DFT results

TaV (P4/nmm, #129), 4/4 SL | LDA+SOC | density of states within about 0.4 eV of the Fermi level: 1.423 states/eV per atom
LaYTa$_{2}$O$_{8}$ (P2, #3), biaxially strained by -1.2% in the (001) plane | SevenNet-0+D3(BJ) (machine-learned potential) | volume: 12.9 Å³ per atom
Ca2MgO3 (Immm), at 3 GPa | PBEsol | lowest optical phonon at the zone centre (negative if imaginary): 105.0 cm⁻¹ | mean electronic relative permittivity: 3.752 | long-wavelength refractive index (mean over directions): 1.937
K$_{2}$PtO$_{2}$ (Cmc2$_{1}$, #36) | PBEsol | shear modulus (Hill average): 19.21 GPa | Young's modulus (Hill average): 52.21 GPa | Poisson's ratio (Hill average): 0.359 | longitudinal speed of sound in a polycrystal: 3.771 km/s | transverse speed of sound in a polycrystal: 1.770 km/s